First-principles data

When Ca$_2$MnSe$_3$ (calcium manganese selenide) (Cmcm, orthorhombic) (nonmagnetic calculation) is calculated with r2SCAN meta-GGA, the energy relative to the FM-initialized state is 2903 meV per Mn atom.

We ran HSE06 hybrid DFT on the Li-Mn-Pt compound Li$_5$MnPt$_6$ (Immm, orthorhombic) (AFM, alternating (110) planes) (remark: doubtful: it includes the strain energy of another functional's geometry) and found that its energy relative to the FM-initialized state is -0.55 meV per Mn atom.

We ran HSE06 hybrid DFT on the Sc-W-Mn compound Sc$_4$WMn$_5$ (P4/mmm, tetragonal) (nonmagnetic calculation) (remark: doubtful: it includes the strain energy of another functional's geometry) and found that its energy relative to the FM-initialized state is 1204 meV per Mn atom.

We ran RPA@PBEsol on MnGe2 (P4/mmm) (no spin) (remark: doubtful: it includes the strain energy of another functional's geometry) and found that its energy relative to the FM-initialized state is 14.02 meV per Mn atom.

We ran r2SCAN meta-GGA on the Hf-Mn-Pt compound Hf$_2$MnPt$_9$ (P4/mmm, tetragonal) (AFM, alternating (001) planes) (remark: doubtful: it includes the strain energy of another functional's geometry) and found that its energy relative to the FM-initialized state is -22.51 meV per Mn atom.

When Ba2MnB2O6 (C2/m) (spins alternating (010) planes) is calculated with HSE06 hybrid DFT (remark: doubtful: it includes the strain energy of another functional's geometry), the energy relative to the FM-initialized state is -2.21 meV per Mn atom.

When Ba$_3$Mn$_2$S$_6$ (barium manganese sulfide) (I4/mmm, tetragonal) (AFM, alternating (100) planes) is calculated with BEEF-vdW (remark: doubtful: it includes the strain energy of another functional's geometry), the energy relative to the FM-initialized state is 35.09 meV per Mn atom.

When MnO4 (P2/m) (spins alternating (001) planes) is calculated with DFT-LDA (remark: doubtful: it includes the strain energy of another functional's geometry), the energy relative to the FM-initialized state is -89.44 meV per Mn atom.

When Ge1 Mn3 Sn2 (P6/mmm, hexagonal) (nonmagnetic calculation) is calculated with RPA@PBEsol (remark: doubtful: it includes the strain energy of another functional's geometry), the energy relative to the FM-initialized state is 281.9 meV per Mn atom.

We ran r²SCAN+SOC on C1 Hf2 Mn2 Si2 (I4/mmm, tetragonal) (AFM, alternating (001) planes) (remark: doubtful: it includes the strain energy of another functional's geometry) and found that its energy relative to the FM-initialized state is -6.90 meV per Mn atom.

We ran r2SCAN meta-GGA on Mn$_3$Si (manganese silicide) (Pm$\bar{3}$n, cubic) (AFM, alternating (111) planes) (remark: doubtful: it includes the strain energy of another functional's geometry) and found that its energy relative to the FM-initialized state is -58.33 meV per Mn atom.

We ran HSE06 hybrid DFT on the Pd-Mn compound Pd$_8$Mn (I4/mmm, tetragonal) (AFM, alternating (110) planes) (remark: doubtful: it includes the strain energy of another functional's geometry) and found that its energy relative to the FM-initialized state is 180.0 meV per Mn atom.

We ran DFT (PBEsol) on MnAl2Ge (Cmcm) (no spin) and found that its energy relative to the FM-initialized state is 2.04 meV per Mn atom.

When As1 Mn2 P1 Pt10 (I4/mmm, tetragonal) (nonmagnetic calculation) is calculated with TPSS (remark: doubtful: it includes the strain energy of another functional's geometry), the energy relative to the FM-initialized state is 2131 meV per Mn atom.

When Mn1 Na2 O6 Te1 (R3, rhombohedral) (nonmagnetic calculation) is calculated with vdW-DF-cx (remark: doubtful: it includes the strain energy of another functional's geometry), the energy relative to the FM-initialized state is 1348 meV per Mn atom.

When Sc2Mn2CSi2 (C2/m) (no spin) is calculated with rMS-RPBEl (remark: doubtful: it includes the strain energy of another functional's geometry), the energy relative to the FM-initialized state is 156.9 meV per Mn atom.

When Ge1 La1 Mn2 Si1 (I4mm, tetragonal) (nonmagnetic calculation) is calculated with RPA@PBEsol (remark: doubtful: it includes the strain energy of another functional's geometry), the energy relative to the FM-initialized state is 267.0 meV per Mn atom.

When Mg2MnWO6 (magnesium manganese tungsten oxide) (P21/c) (without spin polarization) is calculated with DFT (PBEsol), the energy relative to the FM-initialized state is 998.6 meV per Mn atom.

When Mn3Pd7 (C2/m) (no spin) is calculated with vdW-DF-cx (remark: doubtful: it includes the strain energy of another functional's geometry), the energy relative to the FM-initialized state is 1067 meV per Mn atom.

We ran DFT-LDA on Mn$_4$SnSe$_8$ (manganese tin selenide) (R$\bar{3}$m, rhombohedral) (nonmagnetic calculation) (remark: doubtful: it includes the strain energy of another functional's geometry) and found that its energy relative to the FM-initialized state is 417.4 meV per Mn atom.

We ran HSE06 hybrid DFT on the Mn-Pd-Al compound MnPd$_2$Al$_4$ (R$\bar{3}$m, rhombohedral) (nonmagnetic calculation) (remark: doubtful: it includes the strain energy of another functional's geometry) and found that its energy relative to the FM-initialized state is 1540 meV per Mn atom.

We ran BEEF-vdW on the Hf-Mn-Ga compound HfMn$_2$Ga$_5$ (I4/mmm, tetragonal) (AFM, alternating (100) planes) (remark: doubtful: it includes the strain energy of another functional's geometry) and found that its energy relative to the FM-initialized state is 212.2 meV per Mn atom.

When ZrMn6AlIn3Sn2 (P-6m2) (spins alternating (10-11) planes) is calculated with MS-PBEl (remark: doubtful: it includes the strain energy of another functional's geometry), the energy relative to the FM-initialized state is 17.82 meV per Mn atom.

We ran LDA+U on hexagonal Rb$_2$MnF$_6$ (AFM, alternating (0001) planes) (remark: doubtful: it includes the strain energy of another functional's geometry) and found that its energy relative to the FM-initialized state is 0.61 meV per Mn atom.

When the Mn-Pd compound Mn$_3$Pd$_5$ (P4/mmm, tetragonal) (nonmagnetic calculation) is calculated with DFT-LDA (remark: doubtful: it includes the strain energy of another functional's geometry), the energy relative to the FM-initialized state is 91.25 meV per Mn atom.

When Ba2MnZn2As2O2 (I4/mmm) (no spin) is calculated with r2SCAN meta-GGA (remark: doubtful: it includes the strain energy of another functional's geometry), the energy relative to the FM-initialized state is 2839 meV per Mn atom.

We ran r²SCAN+rVV10 on Mn2Pd3Ag4Au2 (C2/m) (no spin) (remark: doubtful: it includes the strain energy of another functional's geometry) and found that its energy relative to the FM-initialized state is 3285 meV per Mn atom.

When Ga1 In1 La6 Mn2 S14 (P3, trigonal) (nonmagnetic calculation) is calculated with DFT-LDA (remark: doubtful: it includes the strain energy of another functional's geometry), the energy relative to the FM-initialized state is 683.1 meV per Mn atom.

We ran HSE06 hybrid DFT on Hf3 Mn1 Sc3 Se1 Te1 (P$\bar{6}$, hexagonal) (AFM, alternating (10$\bar{1}$0) planes) (remark: doubtful: it includes the strain energy of another functional's geometry) and found that its energy relative to the FM-initialized state is 100.3 meV per Mn atom.

We ran BEEF-vdW on F2 Mn2 O1 Se2 Sr2 (I4/mmm, tetragonal) (nonmagnetic calculation) (remark: doubtful: it includes the strain energy of another functional's geometry) and found that its energy relative to the FM-initialized state is 1225 meV per Mn atom.

When MnGeTe3 (R-3) (spins alternating (0001) planes) is calculated with r²SCAN+rVV10 (remark: doubtful: it includes the strain energy of another functional's geometry), the energy relative to the FM-initialized state is 110.3 meV per Mn atom.

When MnTcF$_6$ (manganese technetium fluoride) (Fm$\bar{3}$m, cubic) (nonmagnetic calculation) is calculated with r2SCAN meta-GGA, the energy relative to the FM-initialized state is 4650 meV per Mn atom.